Computed values

PBEsol predicts that GaMnIr2 (P4/mmm) (spins parallel) (remark: doubtful: the average over energy may be far from the value at the Fermi level itself, and can even change the other way) has a spin polarisation near the Fermi level of 74.07 %.
r²SCAN+D3(BJ) gives Br3 V1 (C2/m) (in the VCl3 lattice) a spin polarisation near the Fermi level of 100 % and a largest spin moment on one atom of 1.871 μB.
r²SCAN gives Ba2 Co1 O6 P1 (Fm-3m) (in the Sr2CoPO6 lattice) a spin polarisation near the Fermi level of -100 % and a largest spin moment on one atom of 2.901 μB.
HSE06 predicts that Ag1 Al4 Co1 Ru3 (Fmm2) (biaxially strained by +1.2% in the (001) plane) has a spin polarisation near the Fermi level of -12.89 % and a largest spin moment on one atom of 2.355 μB.